DFT results

a-SiO2 slab with 4.1 surface OH per nm², reaction Ru(tmm)(CO)3 → Ru(tmm)(CO)2* + CO (Ru(tmm)(CO)3 = tricarbonyl(trimethylenemethane)ruthenium) at a full inhibitor layer of butylphosphonic acid (bound by BuPO3H2 + OH* → PC4H10O3* + H2O; 3.4 per nm²), 1.45 nm² cell, gas at 10 Pa by transition-state theory on r2SCAN+rVV10 (remark: not checked against measurements; from a constrained structure, not a true saddle; one patch of a glass that a learned potential made; the slab has a lower form; with estimated vibrations) → log10 of the first-order pre-exponential factor for reaction of the adsorbed species in s⁻¹ at 250 °C 11.9, common logarithm of the forward reaction rate coefficient (per second, from the adsorbed state) at 250 °C -23.0
NH_S substitutional complex in monolayer 1T-SnS2 without substrate by rev-vdW-DF2 (remark: a lower bound, as the guest's own compounds aren't counted; not checked against measurements) → E_f (q = 0), Sn-rich, μ_N from N2 gas and μ_H from H2 gas -0.21 eV, E_f (q = 0), S-rich, μ_N from N2 gas and μ_H from H2 gas 0.34 eV